[PBEsol+D3(BJ)] (100) Mg2Zn3S4Se surface (I-4m2), thickness t = 7.8 Å: EA = 3.3 eV
[r²SCAN+rVV10] AuAsO3 (C2/m), (100) surface, 9.7 Å film: EA = 5.8 eV
[HISS] (100) Ga2AlNP2 surface (I-4m2), thickness t = 3.6 Å: calculated min. direct gap = 2.532 eV
[PBEsol] tantalum tetratelluride (C2/c), Re_Ta, 1 of 6 replaced: unit cell dimension a = 9.249 angstrom, lattice parameter b = 9.198 angstrom, c = 6.788 angstrom, average distance from the dopant site to its 8 nearest neighbors = 2.803 angstrom, change in average atomic volume = 0.421 %
[r2SCAN] NbMoPt14 (P4/mmm), V_Pt× (site 1 of 5), 32-site supercell: average outward breathing displacement of the defect's nearest neighbours = -0.037 angstrom, max. displacement of host atoms = 0.062 angstrom
[PBEsol] Zr2Ni2GeSb (I-42d) (remark: without LO-TO splitting): maximum zone-center phonon frequency (no LO-TO splitting) = 257 cm⁻¹
[LDA] ordered GeTe0.75Se0.25 (R-3m) (remark: doubtful: it includes the strain energy of another functional's geometry): GeTe–GeSe mixing energy (R-3m endmembers as reference) = 7.664 meV atom⁻¹
[r2SCAN] Hf3TiN (Pm-3m): cell volume per atom = 18 A^3/atom
[r2SCAN] Ca6SnGeO2 (Pmma): cell volume per atom = 22 A^3/atom
[HSE06] Ni2Sn3, film, in (0001) orientation,, approximately 11 Å thick, with Pd on the outermost Ni sites: E_vac − EF = 4.0 eV
[PBEsol] Mg6RhIn2 (P31m), Ga substituting for In, 1 in 12 (remark: doubtful): near-Fermi-level density of states (DOS, window half-width ≈ 0.4 eV) = 0.375 states/eV per atom
[rev-vdW-DF2] In2Sb2S3Te3 (Pm), sheet, 1 layer (remark: doubtful): E_vac − EF = 5.4 eV